First-principles data

At the r2SCAN meta-GGA level, Sr2Au6ZnSn [C2/m] shows a states at the Fermi level of 0.30 per eV per atom.

According to r2SCAN meta-GGA, Pd2 Rh3 Ti4 [C2/m] has an electrons per atom (filled shells, Ti 3d) of 2.8, a band centre from the Fermi level (filled shells, Ti 3d) of -2.39 eV, an electrons per atom (filled shells, Rh 4d) of 8.3, a band centre from the Fermi level (filled shells, Rh 4d) of -3.00 eV, an electrons per atom (filled shells, Pd 4d) of 9.2 and a band centre from the Fermi level (filled shells, Pd 4d) of -4.02 eV.

According to r2SCAN meta-GGA, pyrite-type SnN2 has a formation energy of 0.35 eV/atom.

At the r2SCAN meta-GGA level, In3Ga3Sn [R-3] shows an absorption of a small sphere in water (400 to 700 nm) of 4.2 μm²/μm³ and an absorption of a small sphere in water (700 to 1350 nm) of 1.2 μm²/μm³.

According to r2SCAN meta-GGA, Ca3Mg7Ag4 [C2/m] has a mean Bader basin volume (Ca) of 16.1 Å³, a mean Bader basin volume (Mg) of 12.8 Å³ and a mean Bader basin volume (Ag) of 48.8 Å³.

According to r2SCAN meta-GGA, Co5 Cr2 Mn1 [I4/mmm] has a resistivity times mean free path along worst axis of 40.2 ×10⁻¹⁶ Ω m².

According to r2SCAN meta-GGA, wurtzite-derived BeSiN2 has a mean electron effective mass of 0.49 m_e.

According to r2SCAN meta-GGA, Ir2 La2 P3 Pt2 [I-4m2] has an elastic constant (C11) of 273 GPa, an elastic constant (C12) of 119 GPa, an elastic constant (C13) of 110 GPa, an elastic constant (C33) of 273 GPa, an elastic constant (C44) of 67.9 GPa and an elastic constant (C66) of 89.9 GPa.

At the r2SCAN meta-GGA level, Ba1 Mg1 Pt1 Zn2 [Imm2] shows a states at Fermi level with spin-orbit coupling of 0.48 per eV per atom.

At the r2SCAN meta-GGA level, CuZrTiS4 [Imma] shows a volume of 19.0 Å³/atom.

At the r²SCAN shifted to the HSE06 gap level, Cl2 Eu1 H2 Sr1 [P4mm] shows a refractive index at 589 nm (across c) of 1.93 and a refractive index at 589 nm (along c) of 1.90.

According to r2SCAN meta-GGA, Hf1 Ir1 Rh1 Zr1 [F-43m] (remark: elastically unstable) has an elastic constant (C11) of 191 GPa, an elastic constant (C12) of 198 GPa and an elastic constant (C44) of 54.8 GPa.

According to r2SCAN meta-GGA, Ge1 Y1 [Pnma] has a wavelength (dip in reflectance) of 670 nm and a reflectance (dip in reflectance) of 39 %.

According to r²SCAN+rVV10, chalcopyrite In0.5Ga0.5As has an elastic constant (C11) of 101 GPa, an elastic constant (C12) of 50.4 GPa, an elastic constant (C13) of 50.5 GPa, an elastic constant (C33) of 97.9 GPa, an elastic constant (C44) of 48.2 GPa and an elastic constant (C66) of 48.1 GPa.

According to r2SCAN meta-GGA, Ba6 Ga2 O1 [P21/c] has a hydrostatic bulk modulus of 17.9 GPa.

According to r²SCAN+rVV10, Y6Pt2Te3S [C2/m] has a bulk modulus of 71 GPa.